ordered Sc₀.₅In₀.₂₅Al₀.₂₅N [P3m1], at 4 GPa
functional: HSE06
remark: doubtful: the cell's symmetry or starting geometry may have kept it from a lower structure
computed band gap: 2.88 eV

Ru2Al3 [I4/mmm], -1% uniaxial strain along [100]
functional: PET-OMat-S (machine-learned potential)
remark: without LO-TO splitting
maximum zone-center phonon frequency (no LO-TO splitting): 384 cm-1

Mg1 Pb3 Sn2 Te6 [C2/m]
functional: HSE06
computed smallest valence-to-conduction band gap at the same k-point: 0.915 eV

O8 Ta2 W1 [Cm]
functional: PBEsol
remark: without LO-TO splitting
maximum zone-center phonon frequency (no LO-TO splitting): 981 cm-1

Cs3 Se1 Ta1 Te3 [R3m]
functional: PBEsol
computed band gap: 1.65 eV

Al6 Hf2 Y1 [P6/mmm]
functional: LDA
enthalpy of formation: -0.41 eV atom⁻¹

ordered La₂S₂Te₀.₅Se₀.₅ [C2/m]
functional: r²SCAN
computed band gap: 2.42 eV

NiSnO3 [R-3], -2.25% uniaxial strain along [11-20], other dimensions held
functional: HSE06
maximum local spin moment: 1.748 μ_B
E(ε) − E(0): 5.853 meV per atom
stress along the uniaxial loading direction (positive for tension): -7.599 GPa

wurtzite magnesium telluride, +3% shear strain between [11-20] and [0001]
functional: r²SCAN
average nearest-neighbor distance: 2.793 Å
minimum first-shell coordination distance d_min of Te: 2.793 Å
longest Te–neighbour distance in the first coordination sphere: 2.804 Å

B1 Ca1 Mg2 N3 [P6₃/mmc]
functional: PBEsol
enthalpy of formation: -0.88 eV atom⁻¹

Lu3C2 [P-3m1], on the lattice of Y3C2
functional: PBEsol
remark: doubtful: two programs disagree under PBEsol
ρ0 × λ (∥ c): 432.3 10⁻¹⁶ Ω m²

F2 O2 Pd1 [P1̄]
functional: HSE06
computed smallest valence-to-conduction band gap at the same k-point: 2.203 eV

Hf1 Pt1 S2 Te4 Zr1 [Cm]
functional: vdW-DF-cx
remark: doubtful: it includes the strain energy of another functional's geometry
enthalpy of formation: -0.73 eV atom⁻¹

niobium diphosphide [C2/m]
functional: r²SCAN
remark: without LO-TO splitting
maximum zone-center phonon frequency (no LO-TO splitting): 439 cm-1

V2 W1 [I4/mmm]
functional: PBEsol
compression modulus: 233 GPa

Sb3PS2Se4 [Cm]
functional: HSE06+D3(BJ)
volume per atom: 24.1 Å³/atom